{"formula": "AgScSnS₄", "sg": "#74", "case": "(110) facet, outermost layer a half layer of Ag, subsurface 2 S, from the bulk band edges", "xc": "HSE06", "CBM depth below vacuum [eV]": 5.3}